Calculated properties

crystal & space group & theory & heat of formation [eV atom⁻¹] \\
\hline
ordered GaAs$_{0.375}$P$_{0.125}$Sb$_{0.5}$ & R$\bar{3}$m & GGA-PBEsol & 0.0 \\